| crystal | space group | case | theory | minimum interatomic distance r_min for P-P pairs [Å] | minimum interatomic distance r_min for P-Co pairs [Å] | minimum interatomic distance r_min for P-Si pairs [Å] | minimum interatomic distance r_min for Co-Co pairs [Å] | minimum interatomic distance r_min for Co-Si pairs [Å] | minimum interatomic distance r_min for Si-Si pairs [Å] |
|---|---|---|---|---|---|---|---|---|---|
| cobalt disilicide (CoSi₂) | Fm3̄m, #225 | randomly distributed P_Si substitutional defects, Si-site fraction 18%, overall site fraction 12.1/100 | DFT (PBEsol) | 2.65 | 2.19 | 2.57 | 3.50 | 2.26 | 2.56 |